| formula | space group | case | theory | remark | E_vac − E_VBM [eV] |
|---|---|---|---|---|---|
| (001)-oriented TiBaO3 surface | #12 | 12.1 Å thick | hybrid DFT (HSE06) | - | 7.02 |
| (11-20)-oriented LiRbGeF6 surface | #149 | 5.2 Å thick | DFT (LDA) | - | 9.32 |
| (100)-oriented ordered Cd0.5Zn0.5O surface | #33 | 11.8 Å thick | HISS | - | 6.76 |
| weissbergite (TlSbS2) | #2 | (100) surface plane, 8.6 Å thick | v2-sregTM | - | 5.13 |
| YNiF5 | C2/c | (110) surface, 10.1 Å film | hybrid DFT (HSE06) | not the ground state | 9.50 |
| RhSnTe | P21/c | (100) surface, 11.8 Å film | DFT (r2SCAN) | - | 4.96 |
| Tl2HgBr4 | C2/m | (001) surface, 14.8 Å film | DFT (r2SCAN) | - | 6.04 |
| (100)-oriented ZnAgPO4 surface | #82 | 12.8 Å thick | SCAN+rVV10 | - | 7.17 |
| ordered MoSSe0.5Te0.5 | #6 | atomically thin sheet, 3-layer stack | DFT (r2SCAN) | doubtful | 4.01 |
| (10-10)-oriented CdCN2 surface | #166 | 6.1 Å thick | hybrid DFT (HSE06) | - | 5.89 |
| (110)-oriented FeLiCs2Cl6 surface | #225 | 14.1 Å thick | HSE12s | not the ground state | 7.84 |
| (100)-oriented CuAgF3 surface | #62 | 5.5 Å thick | hybrid DFT (HSE06) | doubtful | 7.34 |
| VHgO3 | #2 | atomically thin sheet, 2-layer stack | HSE06+D3(BJ) | - | 8.12 |
| W2ZrO8 | - | substitutional nitrogen on the oxygen site (1-fold site) in a sheet, 1/24 substitution | DFT-PBEsol | - | 7.81 |
| (001)-oriented β-KBH4 surface | - | 13.0 Å thick | DFT-PBEsol | - | 6.61 |
| CaHfV2O8 | I-4m2 | (100) surface, 10.5 Å film | DFT-PBEsol | - | 7.40 |